According to DFT-PBEsol, SiS2 (space group C2) has a mean bond length between the S site and its 2 nearest neighbours of 2.146 Å.

According to DFT-PBEsol, CsInS₃ (space group P2₁/c) has a mean bond length between the S site and its 2 nearest neighbours of 2.347 Å.